{"formula": "CaTe₂", "sg": "Pa-3, No. 205", "case": "As_Te", "xc": "HSE06 hybrid DFT", "ε(+/3+) − Ev [eV]": 0.11, "Ec − ε(+/3+) [eV]": 2.48, "ε(0/+) − Ev [eV]": 1.05, "Ec − ε(0/+) [eV]": 1.54, "ε(−/0) − Ev [eV]": 1.10, "Ec − ε(−/0) [eV]": 1.49}